O vacancy with one extra F atom near the interface between (001)-oriented bixbyite In2O3 and an amorphous Al2O3 overlayer, 1.9 Å deep in a-Al2O3, measured from interface 1 by HISS (remark: one site in one model; includes a wider rearrangement of the stack; a lower structure may be missing; not checked against measurements) => reaction energy ΔE for passivation with a reservoir of F2 molecules and the Fermi level in the middle of the bixbyite In2O3 band gap (exothermic if ΔE < 0) -2.54 eV, passivation reaction energy (negative if exothermic) from HF, releasing 1/2 H2 (Fermi level at mid-gap of bixbyite In2O3) 0.50 eV
gas-phase dissociative electron attachment e⁻ + GeH(OMe)2 → GeH(OMe) + OCH3⁻ by CCSD(T)//ωB97X-D3(BJ) (remark: not checked against measurements) => thermochemical reaction threshold ΔE(0 K) 0.64 eV
non-crystalline In–Ga–Zn oxide with [In]:[Ga]:[Zn] = 2:2:1, O atom (neighbours Ga at 1.82 Å (which has 4 O), In at 2.11 Å (5 O), In at 2.27 Å (6 O); 2.36 Å from the defect) at interstitial H (charge -1; as H on metal; nearest metals In at 2.0 Å, Ga at 2.1 Å, In at 2.2 Å, Ga at 2.6 Å and Ga at 3.0 Å) by HSE06 on r2SCAN geometries (remark: such values missed their lab check; a learned potential made the glass; usually not the lowest form at this charge) => C_Q(¹⁷O) -5.25 MHz, quadrupole asymmetry parameter η 0.87
wurtzite AlN with Mg on 33.3% of the cation sites and V on 16.7% of the cation sites, stress-free, one quasi-random Al24Mg16V8N48 cell by r²SCAN (remark: the same calculation in r2SCAN+rVV10 missed its lab check) => in-plane optical dielectric constant (perpendicular to c) 5.81, ion-clamped dielectric constant parallel to c 6.30
non-crystalline In–Ga–Zn oxide with [In]:[Ga]:[Zn] = 1:1:2, O atom (bonded to 2 In and 1 Zn; 3.45 Å from the defect) at an O vacancy (charge +2; the missing O was bonded to 2 In and 1 Ga; nearest metals In at 2.2 Å, Ga at 2.5 Å, In at 2.5 Å, Zn at 3.4 Å and In at 3.9 Å) by r²SCAN (remark: such values missed their lab check; a learned potential made the glass; includes a lasting rearrangement of the glass) => C_Q(¹⁷O) 5.09 MHz, quadrupole asymmetry parameter η 0.15
the gas-phase dissociative electron attachment e⁻ + PdOBr → PdBr + O⁻ by ωB97M-V//ωB97X-D3(BJ) (remark: not checked against measurements; unsure, as CCSD(T) disagrees) => thermochemical reaction threshold ΔE(0 K) 0.67 eV
the gas-phase reaction RuI3 → RuI2 + I by ωB97M-V//PBE0-D3(BJ) (remark: not checked against measurements; spin-orbit coupling is treated only roughly) => ΔrH(298 K) 132.9 kJ/mol
wz-Al0.67Sc0.33N with Si and compensating vacancies on 6.25% and 2.08% of the cation lattice sites, respectively, stress-free, single Al28Sc16Si3N48 special quasirandom structure, collective polarization reversal through the hexagonal-BN-like intermediate by r2SCAN+rVV10 => average anion displacement during polarization switching, measured against the cations 1.062 Å, average effective charge carried by an anion during switching -3.01 e
an isolated pair of neutral Cl and Cr atoms, lowest electronic state found, head-on collision, by centre-of-mass energy by scalar-relativistic r2SCAN (remark: not checked against measurements) => distance of closest approach at 1000 eV 0.4709 Å, distance of closest approach at 3000 eV 0.3114 Å
hexagonal La2O3 (P-3m1), Bi on La's site, in its lowest form at each charge by HSE (remark: not checked against measurements) => hydrostatic strain-induced shift in formation energy for charge state q = 0 at ΔV/V = -1.5% -1 meV, hydrostatic strain-induced shift in formation energy for charge state q = 0 at ΔV/V = +1.5% -7 meV, E_form(ε_biax = -2%) − E_form(ε_biax = 0), (001) plane, q = 0 -33 meV, E_form(ε_biax = +2%) − E_form(ε_biax = 0), (001) plane, q = 0 2 meV, formation enthalpy change of the defect in charge state 0 with uniaxial loading along [100] to -1% strain, preferred orientation -3 meV, formation enthalpy change of the defect in charge state 0 with uniaxial loading along [100] to +1% strain, preferred orientation 1 meV
otherwise hydrogen-terminated Si(111) surface, band of the Si-H stretch of SiH bonded to three Si (one mode per cell) at the reacting site after the step PH3(g) → PH2* + H* (at two neighbouring top atoms (bare Si and bare Si)), A_cell = 1.2 nm² by rev-vdW-DF2 (remark: the product may have lower forms) => harmonic frequency 2072 cm⁻¹
an isolated pair of neutral Cl and As atoms, lowest electronic state found, head-on collision, by centre-of-mass energy by scalar-relativistic PBE0 (remark: not checked against measurements) => distance of closest approach at 1000 eV 0.516 Å, distance of closest approach at 3000 eV 0.3421 Å
cubic boron nitride, C replacing B next to O replacing N, charge 0, atom: C with 3 N at 1.46 to 1.47 Å, part of the defect by HSE06 ΔSCF on r2SCAN geometries (remark: such values missed their lab check) => C 1s core-level binding energy shift relative to substitutional C on the N site in charge state -1 3.74 eV
a-Si:H with 10 at.% H (H12Si108 model), one triplet O2 molecule, at the minimum-energy site of one simulation cell, centre 2.67 Å from the closest atom of the guest-free glass, closest contact O···H = 2.56 Å by rev-vdW-DF2 on r2SCAN+rVV10 geometries (remark: not checked against measurements; a learned potential made the glass; the search can miss sites where the gas takes an electron or reacts; for the intact gas, which may also react with the glass) => solution energy (relative to the free gas, negative if bound) -0.39 eV
adsorbate-free Co(0001), surface Co atom (bonded to 9 Co, and to O of the adsorbate; 0.1 Å above the adsorbate-free surface's top heavy atom; one of 3 alike) beside intact adsorbed O2, adsorption density 1.19 nm⁻² by PBEsol ΔSCF on r2SCAN+rVV10 geometries (remark: its calibration, in a metal, may not carry over; at best metastable, as a reacted form is lower; about the mean of a spin-split line) => EB(Co 2p3/2) (EF = 0, calibrated to one experimental line) 778.28 eV
interstitial O in amorphous InGaZnO4 of low density (5.24 g/cm³), at a site where it rests at charge 0 as a peroxide ion, with O bonded to Ga at 1.93 Å, In at 2.14 Å, and O bonded to In at 2.24 Å, Zn at 2.31 Å, In at 2.31 Å by HSE (remark: a learned potential made the glass; not checked against measurements, and a related check on crystals missed; a single hole may be bound too weakly; one site in one model) => (0/−) thermodynamic transition level below the conduction band edge 0.49 eV, (−/2−) thermodynamic transition level below the conduction band edge 1.03 eV, (0/−) thermodynamic transition level above the valence band edge 1.93 eV, (−/2−) thermodynamic transition level above the valence band edge 1.39 eV